Computed values

compound  case  method  remark  IR band intensity per simulation cell (sum over both field directions parallel to the surface) [km/mol]
low-cristobalite SiO2(101) (single-silanol coverage: 4.9 nm⁻²)  band of the O-H stretch of weakly hydrogen-bonded OH bonded to Si (the lower in wavenumber of 2 such; one mode per cell) at the reacting site after the step O-SiMe3* + ZnEt2 → O-ZnEt* + SiMe3Et (earlier: SiMe3(NMe2) binds at O-H and loses NMe2 as HNMe2), 1.6 nm² cell  PBEsol  not checked against measurements; the product may have lower forms; rough, from few k-points  740